First-principles data

Q: What does r2SCAN+U+rVV10 give for Sr2CuO2Cl in R-3m?
A: The shear modulus is 20 GPa and the Young's modulus is 55 GPa.

Q: What does r2SCAN+rVV10 give for Hf4AlC2 in Cmcm?
A: The volume is 15.8 Å³ per atom.

Task: estimate the HSEsol result for Zn2BaO3 in No. 71.
Answer: net moment 0.00 μB per atom

Q: What does DFT-PBEsol give for MnMo2B2 in No. 127?
A: The largest spin polarisation along any direction of a current that phonons alone scatter is 0.00 %, the size of the mean spin polarisation of a current that phonons alone scatter is 0.00 % and the phonon-limited resistivity at 300 K along the best direction is 26.44 μΩ cm.

Q: What does r2SCAN+rVV10 give for NaBiTe2 in Fd-3m?
A: The density is 6.30 g/cm³, the energy above competing phases is -60 meV/atom and the cohesive energy is 2.81 eV/atom.

Task: estimate the r2SCAN+rVV10 result for a (111)-oriented surface of NaCs2AsBr6 in No. 225.
Answer: surface energy 0.25 J/m²

Q: What does r2SCAN, harmonic give for Zn2SnSiP4 in I-4 (element: Si)?
A: The lowest optical phonon at Γ (negative if imaginary) by r2SCAN is 97 cm⁻¹, the highest phonon at Γ without the LO shift by r2SCAN is 459 cm⁻¹, the lowest phonon among the waves that double the cell (negative if imaginary) by r2SCAN is 71 cm⁻¹, the most imaginary phonon (negative, or 0 if there is none) by r2SCAN is 0 cm⁻¹, the top of the phonon spectrum by r2SCAN is 476 cm⁻¹ and the mean phonon frequency by r2SCAN is 253 cm⁻¹.

Task: estimate the DFT-r2SCAN result for GaMn7N2 in No. 123.
Answer: shear modulus 79 GPa and Young's modulus 194 GPa

Task: estimate the DFT-r2SCAN result for Ho3Au3Sb4 in I-43d.
Answer: volume 23.9 Å³ per atom

Task: estimate the r2SCAN+rVV10 result for a (210)-oriented surface of BeCd4Se5 in No. 82.
Answer: surface energy 0.50 J/m²

Q: What does DFT-r2SCAN give for divanadium phosphide in No. 62?
A: The shear modulus is 116 GPa and the Young's modulus is 295 GPa.

Q: What does DFT-r2SCAN give for the (112) surface of Ni6GaSi in P4/mmm?
A: The work function is 4.86 eV.